First-principles data

According to LAK with a full core hole on r2SCAN geometries, an O atom (neighbours Ga at 2.05 Å (which has 6 O), In at 2.11 Å (6 O), In at 2.15 Å (3 O), In at 2.25 Å (5 O); 2.14 Å from the defect) at an O vacancy (charge 0; the missing O was bonded to 3 In and 1 Ga; nearest metals In at 1.7 Å, In at 2.2 Å, Ga at 2.2 Å, In at 2.3 Å and Ga at 3.5 Å) in amorphous InGaZnO4 (a-InGaZnO4) (convolved with a 1 eV broadening function, energies calibrated on the observed peak of ZnO) (remark: not checked against measurements; a learned potential made the glass; it may ionize in a larger cell) has a cross section at the 1st of 4 maxima in the O K-edge NEXAFS spectrum of 1.02 Mb, a σ_peak (O K-edge, 2nd of 4 peaks) of 0.58 Mb, an O K-edge absorption cross section at the 3rd of 4 peaks of 0.57 Mb and a σ_peak (O K-edge, peak 4 of 4) of 0.39 Mb.